With HISS, we obtain for L12 NbRh3 (biaxial ε∥ = -3%, (111) plane) a density of electronic states g(E) within roughly 0.2 eV on either side of the Fermi level of 0.308 states/eV per atom, a ⟨vF⟩ of 7.710 10⁵ m/s, a strain-induced change in total energy of 59.45 meV atom⁻¹ and an average in-plane stress (tensile positive) of -24.10 GPa. Calculations on Mg5Zn (space group #187) with DFT (LDA) yield a density of electronic states g(E) within roughly 0.2 eV on either side of the Fermi level of 0.406 states/eV per atom. With SCAN, we obtain for antiperovskite Ti3AlC ([110] axis strained by +2.25%, remaining dimensions unchanged) a density of electronic states g(E) within roughly 0.2 eV on either side of the Fermi level of 0.600 states/eV per atom, a strain-induced change in total energy of 7.290 meV atom⁻¹ and a uniaxial stress σ (positive in tension) of 5.932 GPa. With DFT (LDA), we obtain for NbBTe (space group #166) a density of electronic states g(E) within roughly 0.2 eV on either side of the Fermi level of 0.183 states/eV per atom. Calculations on LaRu (space group #194) with MS-PBEl (remark: doubtful) yield a density of electronic states g(E) within roughly 0.2 eV on either side of the Fermi level of 0.494 states/eV per atom. Calculations on La2ScZrP4 (space group #10) with optB88-vdW yield a density of electronic states g(E) within roughly 0.2 eV on either side of the Fermi level of 0.243 states/eV per atom. With SOGGA, we obtain for FeCoS2 (space group #115) a density of electronic states g(E) within roughly 0.2 eV on either side of the Fermi level of 0.407 states/eV per atom and a ⟨vF⟩ of 3.907 10⁵ m/s. With AM05, we obtain for ordered TiSe0.5S0.5 (space group #74) (lattice fixed to that of Zr2SeS) (remark: doubtful) a density of electronic states g(E) within roughly 0.2 eV on either side of the Fermi level of 1.022 states/eV per atom. Calculations on RuZnGaAl (space group #216) with DFT-r2SCAN yield a density of electronic states g(E) within roughly 0.2 eV on either side of the Fermi level of 0.475 states/eV per atom, a ⟨vF⟩ of 6.142 10⁵ m/s, a direction-averaged ωp of 6.172 eV and a ρ0λ averaged over transport directions of 8.788 10⁻¹⁶ Ω m². Calculations on TiTaCo2Si2 (space group #38) ((010) biaxial strain, ε∥ = -3.6%, ε⊥ = 0) with DFT-PBEsol yield a density of electronic states g(E) within roughly 0.2 eV on either side of the Fermi level of 0.714 states/eV per atom, a strain-induced change in total energy of 46.45 meV atom⁻¹ and an average in-plane stress (tensile positive) of -17.65 GPa. With DFT-PBEsol, we obtain for Ti2NbMoN4 (space group #187) a density of electronic states g(E) within roughly 0.2 eV on either side of the Fermi level of 0.640 states/eV per atom, a shear modulus (VRH average) of 196.1 GPa, a Young's modulus (Voigt–Reuss–Hill average) of 488.2 GPa, an elastic stiffness constant C11 of 538.5 GPa, an elastic stiffness constant C12 of 205.1 GPa and an elastic stiffness constant C13 of 171.3 GPa. Calculations on HfNbRuZn (space group #139) (applied [001]–[110] shear of +3.38%) with DFT-HSE06 yield a density of electronic states g(E) within roughly 0.2 eV on either side of the Fermi level of 0.460 states/eV per atom, a strain-induced change in total energy of 3.894 meV atom⁻¹ and a shear stress component of 2.258 GPa. Calculations on Ge3Pb5 (space group P-43m) with DFT-PBEsol yield a density of electronic states g(E) within roughly 0.2 eV on either side of the Fermi level of 0.219 states/eV per atom. Calculations on ZrAl (space group #123) with BEEF-vdW yield a density of electronic states g(E) within roughly 0.2 eV on either side of the Fermi level of 0.759 states/eV per atom, a ⟨vF⟩ of 4.813 10⁵ m/s, a direction-averaged ωp of 5.256 eV, an intraband plasma energy for polarisation parallel to the basal plane of 5.579 eV, a Drude plasma energy ħω_p along the c axis of 4.542 eV and a ρ0λ averaged over transport directions of 9.684 10⁻¹⁶ Ω m². With SCAN, we obtain for RuSi2 (space group #225) a density of electronic states g(E) within roughly 0.2 eV on either side of the Fermi level of 0.708 states/eV per atom and a ⟨vF⟩ of 5.856 10⁵ m/s. Calculations on ordered Mn3In0.5Ga0.5C (space group #225) (-2% strain applied along the [001] axis) with AM05 yield a density of electronic states g(E) within roughly 0.2 eV on either side of the Fermi level of 1.230 states/eV per atom, an electron spin polarization in an energy window around EF of -28.01 % and a largest local spin magnetic moment μ_spin of 2.484 Bohr magnetons. With DFT-PBEsol, we obtain for HfCoNiSi2 (space group #119) a density of electronic states g(E) within roughly 0.2 eV on either side of the Fermi level of 0.694 states/eV per atom, an electron spin polarization in an energy window around EF of 6.69 %, a shear modulus (VRH average) of 88.70 GPa, a Young's modulus (Voigt–Reuss–Hill average) of 229.8 GPa, an elastic stiffness constant C11 of 268.7 GPa and an elastic stiffness constant C12 of 107.5 GPa. With r2SCAN+D3(BJ), we obtain for NbTiS3Te (space group #156) a density of electronic states g(E) within roughly 0.2 eV on either side of the Fermi level of 0.627 states/eV per atom, a shear modulus (VRH average) of 21.08 GPa, a Young's modulus (Voigt–Reuss–Hill average) of 54.68 GPa, an elastic stiffness constant C11 of 127.6 GPa, an elastic stiffness constant C12 of 68.67 GPa and an elastic stiffness constant C13 of 6.37 GPa. With DFT (LDA), we obtain for GaSc2Au (space group #225) a density of electronic states g(E) within roughly 0.2 eV on either side of the Fermi level of 0.924 states/eV per atom. With WC, we obtain for rock-salt CrC (biaxial ε∥ = -0.8%, (110) plane) a density of electronic states g(E) within roughly 0.2 eV on either side of the Fermi level of 1.043 states/eV per atom, a ⟨vF⟩ of 2.479 10⁵ m/s, an electron spin polarization in an energy window around EF of 51.47 % and a largest local spin magnetic moment μ_spin of 1.315 Bohr magnetons. Calculations on SrFe2SiP (space group #107) with vdW-DF-cx yield a density of electronic states g(E) within roughly 0.2 eV on either side of the Fermi level of 0.751 states/eV per atom. With WC, we obtain for Co2CuAl (space group I4/mmm) a density of electronic states g(E) within roughly 0.2 eV on either side of the Fermi level of 1.472 states/eV per atom, a ⟨vF⟩ of 2.068 10⁵ m/s, an electron spin polarization in an energy window around EF of -74.51 % and a largest local spin magnetic moment μ_spin of 1.046 Bohr magnetons. Calculations on SrCo2In2 (space group #139) with DFT (LDA) yield a density of electronic states g(E) within roughly 0.2 eV on either side of the Fermi level of 0.853 states/eV per atom. Calculations on Y2InGe (space group #38) with mBEEF yield a density of electronic states g(E) within roughly 0.2 eV on either side of the Fermi level of 0.638 states/eV per atom and a ⟨vF⟩ of 3.815 10⁵ m/s.